{"formula": "wurtzite Al0.67Sc0.33N doped with 16.7% B on the cation sites", "case": "(0001) film at -3% biaxial strain, one quasi-random Al24Sc16B8N48 cell", "xc": "DFT (r2SCAN)", "remark": "not checked against measurements", "longitudinal bulk acoustic wave velocity along the c axis, open circuit [km/s]": 8.82}
{"formula": "wurtzite AlN alloyed with Ca and Hf at 12.5% and 12.5% of the cation sites, respectively", "case": "stress-free, one quasi-random Al36Ca6Hf6N48 cell", "xc": "DFT (LDA)", "longitudinal bulk acoustic wave velocity along the c axis, open circuit [km/s]": 7.79}
{"formula": "wurtzite GaN with Mg on 16.7% of the cation sites and Si on 16.7% of the cation sites", "case": "(0001) film at 0% biaxial strain, one quasi-random Ga32Mg8Si8N48 cell", "xc": "r2SCAN+rVV10", "remark": "not checked against measurements", "longitudinal bulk acoustic wave velocity along the c axis, open circuit [km/s]": 8.45}
{"formula": "O-doped wurtzite Al0.75Sc0.25N with O on 6.25% of anion sites and charge-compensating vacancies on 2.08% of cation sites", "case": "(0001) film at -1% biaxial strain, one quasi-random Al35Sc12N45O3 cell", "xc": "DFT (PBEsol)", "remark": "not checked against measurements", "longitudinal bulk acoustic wave velocity along the c axis, open circuit [km/s]": 9.22}
{"formula": "wurtzite AlN with compensating vacancies on 2.08% of the cation sites and compensating vacancies on 2.08% of the N sites", "case": "stress-free, Al47N47 cell", "xc": "DFT (r2SCAN)", "longitudinal bulk acoustic wave velocity along the c axis, open circuit [km/s]": 10.76}
{"formula": "wurtzite Al0.67Sc0.33N with Ti on 8.33% of the cation sites and C on 8.33% of the anion sites", "case": "stress-free, one quasi-random Al28Sc16Ti4C4N44 cell", "xc": "DFT (PBEsol)", "longitudinal bulk acoustic wave velocity along the c axis, open circuit [km/s]": 8.06}
{"formula": "wurtzite GaN alloyed with Ca and Hf at 4.17% and 4.17% of the cation sites, respectively", "case": "stress-free, one quasi-random Ga44Ca2Hf2N48 cell", "xc": "hybrid DFT (HSE06)", "remark": "not checked against measurements", "longitudinal bulk acoustic wave velocity along the c axis, open circuit [km/s]": 7.56}
{"formula": "wurtzite Al0.75Sc0.25N with Si on 6.25% of the cation sites and compensating vacancies on 2.08% of the cation sites", "case": "(0001) film at +3% biaxial strain, one quasi-random Al32Sc12Si3N48 cell", "xc": "DFT (r2SCAN)", "remark": "not checked against measurements", "longitudinal bulk acoustic wave velocity along the c axis, open circuit [km/s]": 8.71}
{"formula": "wurtzite GaN alloyed with Mg and Ge at 4.17% and 4.17% of the cation sites, respectively", "case": "stress-free, one quasi-random Ga44Mg2Ge2N48 cell", "xc": "r2SCAN+rVV10", "remark": "not checked against measurements", "longitudinal bulk acoustic wave velocity along the c axis, open circuit [km/s]": 8.16}
{"formula": "wurtzite AlN doped with 33.3% In on the cation sites", "case": "(0001) film at +2% biaxial strain, one quasi-random Al32In16N48 cell", "xc": "DFT (LDA)", "remark": "not checked against measurements", "longitudinal bulk acoustic wave velocity along the c axis, open circuit [km/s]": 8.04}
{"formula": "wurtzite AlN alloyed with Zn and Si at 16.7% and 16.7% of the cation sites, respectively", "case": "(0001) film at +1% biaxial strain, one quasi-random Al32Zn8Si8N48 cell", "xc": "DFT (LDA)", "remark": "not checked against measurements", "longitudinal bulk acoustic wave velocity along the c axis, open circuit [km/s]": 9.98}
{"formula": "wurtzite GaN alloyed with Zn and Hf at 12.5% and 12.5% of the cation sites, respectively", "case": "stress-free, one quasi-random Ga36Zn6Hf6N48 cell", "xc": "r2SCAN+rVV10", "remark": "not checked against measurements", "longitudinal bulk acoustic wave velocity along the c axis, open circuit [km/s]": 6.77}
{"formula": "wurtzite Al0.75Sc0.25N with Hf on 6.25% of the cation sites and compensating vacancies on 2.08% of the cation sites", "case": "(0001) film at -3% biaxial strain, one quasi-random Al32Sc12Hf3N48 cell", "xc": "DFT (r2SCAN)", "remark": "not checked against measurements", "longitudinal bulk acoustic wave velocity along the c axis, open circuit [km/s]": 8.59}
{"formula": "wurtzite AlN with Zn on 8.33% of the cation sites and Hf on 8.33% of the cation sites", "case": "(0001) film at -2% biaxial strain, one quasi-random Al40Zn4Hf4N48 cell", "xc": "DFT (PBEsol)", "remark": "not checked against measurements", "longitudinal bulk acoustic wave velocity along the c axis, open circuit [km/s]": 9.13}
{"formula": "wurtzite AlN with Zn on 8.33% of the cation sites and Ti on 8.33% of the cation sites", "case": "(0001) film at -1% biaxial strain, one quasi-random Al40Zn4Ti4N48 cell", "xc": "r2SCAN+rVV10", "remark": "not checked against measurements", "longitudinal bulk acoustic wave velocity along the c axis, open circuit [km/s]": 10.26}
{"formula": "wurtzite AlN with B on 16.7% of the cation sites", "case": "(0001) film at +3% biaxial strain, one quasi-random Al40B8N48 cell", "xc": "DFT (PBEsol)", "remark": "not checked against measurements", "longitudinal bulk acoustic wave velocity along the c axis, open circuit [km/s]": 10.54}
{"formula": "wurtzite Al0.75Sc0.25N doped with 8.33% Gd on the cation sites", "case": "stress-free, one quasi-random Al32Sc12Gd4N48 cell", "xc": "hybrid DFT (HSE06)", "longitudinal bulk acoustic wave velocity along the c axis, open circuit [km/s]": 8.28}
{"formula": "wurtzite ZnO doped with 33.3% Cd on the cation sites", "case": "stress-free, one quasi-random Zn32Cd16O48 cell", "xc": "DFT (r2SCAN)", "remark": "not checked against measurements", "longitudinal bulk acoustic wave velocity along the c axis, open circuit [km/s]": 5.62}
{"formula": "wurtzite Al0.67Sc0.33N doped with 16.7% Y on the cation sites", "case": "(0001) film at -1% biaxial strain, one quasi-random Al24Sc16Y8N48 cell", "xc": "DFT (PBEsol)", "remark": "not checked against measurements", "longitudinal bulk acoustic wave velocity along the c axis, open circuit [km/s]": 7.55}
{"formula": "wurtzite GaN doped with 33.3% Sc on the cation sites", "case": "(0001) film at +3% biaxial strain, one quasi-random Ga32Sc16N48 cell", "xc": "DFT (r2SCAN)", "remark": "not checked against measurements", "longitudinal bulk acoustic wave velocity along the c axis, open circuit [km/s]": 6.75}
{"formula": "hexagonal wurtzite Al0.75Sc0.25N with a cation-site Ca fraction of 2.08% and an anion-site O fraction of 2.08%", "case": "stress-free, one quasi-random Al35Sc12CaN47O cell", "xc": "hybrid DFT (HSE06)", "longitudinal bulk acoustic wave velocity along the c axis, open circuit [km/s]": 9.28}
{"formula": "hexagonal wurtzite Al0.67Sc0.33N with a cation-site Zn fraction of 2.08% and an anion-site O fraction of 2.08%", "case": "stress-free, one quasi-random Al31Sc16ZnN47O cell", "xc": "DFT (r2SCAN)", "longitudinal bulk acoustic wave velocity along the c axis, open circuit [km/s]": 8.68}
{"formula": "wurtzite AlN alloyed with Zn and Ge at 16.7% and 16.7% of the cation sites, respectively", "case": "stress-free, one quasi-random Al32Zn8Ge8N48 cell", "xc": "r2SCAN+rVV10", "longitudinal bulk acoustic wave velocity along the c axis, open circuit [km/s]": 9.63}
{"formula": "wurtzite Al0.67Sc0.33N doped with 8.33% Ga on the cation sites", "case": "stress-free, one quasi-random Al28Sc16Ga4N48 cell", "xc": "DFT (PBEsol)", "longitudinal bulk acoustic wave velocity along the c axis, open circuit [km/s]": 8.20}